DFT results

Compound, Symmetry, Case, Method, Remark, Result
excess Ir atom in non-crystalline SnO2, -, "q = -1, ensemble mean over amorphous models, lowest-energy site in each", r2SCAN, a learned potential made the glass; charge or spin leaves the guest in some cells, electrons lost by Ir according to Bader charge analysis 0.80 e; total magnetic moment 0.0 μ_B
sapphire (aluminium oxide), -, "Ir at an interstitial site (Ir(i)), charge +3, atom: Ir with 6 O at 1.98 to 2.08 Å and 2 Al at 2.26 to 2.56 Å, part of the defect", r2SCAN, "metastable, as the same atoms form a lower defect", net Bader charge on Ir in the ground state 1.14 e
an extra Ir atom in amorphous MgSiO3, -, "charge +1, mean over cells", r2SCAN, a learned potential made the glass, "QTAIM charge of Ir at the transition state of migration 0.45 e; total spin magnetic moment at the top of the migration barrier 2 μ_B; NN distance of Ir (migration transition state, TS) 1.97 angstrom; saddle-point strain energy of the amorphous network during migration 1.61 eV"
titanium silicocarbide (Ti3SiC2), "P63/mmc, no. 194", Ir at an interstitial site (Ir(i)), r2SCAN, -, QTAIM atomic charge q(Ir) -2.20 e; Ir magnetic moment 0 μ_B; trace of the relaxation volume tensor 13.4 Å3; shortest iridium-silicon distance 2.30 angstrom; shortest iridium-titanium distance 2.54 angstrom
ditungsten nitride (W2N), "I41/amd, no. 141", Ir diffusing interstitially, r2SCAN, -, "Q_Bader(Ir), lowest-energy state -1.27 e; magnetic moment of Ir in the lowest-energy state 0 μ_B; defect relaxation volume in the ground state 26.8 Å3; shortest Ir–W interatomic distance in the most stable configuration 2.29 angstrom; shortest Ir–N interatomic distance in the most stable configuration 2.91 angstrom"
Ir(111)-(2×2) with 0.25 ML of O in fcc sites, -, "surface Ir atom (bonded to 9 Ir, and to O and C of the adsorbate; 1.3 Å below the adsorbate-free surface's top heavy atom) beside reacted Cr(CO)6 (split into C4CrO4 (on Ir), CO2 (with O from the slab, with no bond to the surface) and CO (on Ir)), coverage 0.98 × 10¹⁴ cm⁻²", r2SCAN on r2SCAN+rVV10 geometries, other products may be lower, "Ir Bader charge (ground state) 0.14 e; Bader atomic charge q(Ir) in the core-hole final state, hole charge counted -0.03 e"
cobalt (Co), "P63/mmc, no. 194", "cleavage through a sheet of Ir on Co sites in the (0001) plane, 4.78 Ir atoms/nm² (1 per 4 primitive surface cells), charge-neutral supercell, cleaved between atomic layers 1.98 Å apart, Ir on the relaxed cleavage surface", PBEsol, -, QTAIM atomic charge q(Ir) -0.62 e; shortest iridium-cobalt distance 2.458 angstrom; height h_Ir above the highest host surface atom 0.08 angstrom; Ir magnetic moment 0.63 μ_B
ruthenium aluminide (RuAl), "Pm-3m, no. 221", substitutional Ir impurity at the Ru site (Ir(Ru)), r2SCAN, -, QTAIM atomic charge q(Ir) -2.68 e; Ir magnetic moment 0 μ_B; shortest iridium-aluminum distance 2.59 angstrom; shortest iridium-ruthenium distance 2.98 angstrom
molybdenum monocarbide (MoC), "P-6m2, no. 187", Ir diffusing interstitially, r2SCAN, -, "Q_Bader(Ir), lowest-energy state -0.51 e; magnetic moment of Ir in the lowest-energy state 0 μ_B; defect relaxation volume in the ground state 20.2 Å3; shortest Ir–C interatomic distance in the most stable configuration 2.07 angstrom; shortest Ir–Mo interatomic distance in the most stable configuration 2.29 angstrom"
excess Ir atom in non-crystalline Si2N2O, -, "q = 0, mean over supercells", r2SCAN, a learned potential made the glass; the guest binds to a flaw of the glass in some cells, atoms-in-molecules charge of Ir in the pre-migration state -0.36 e; M_tot (initial state of migration) 1 μ_B; closest-atom distance from Ir at the starting site for migration 1.98 angstrom; lattice strain energy of the amorphous network before the migration jump 3.88 eV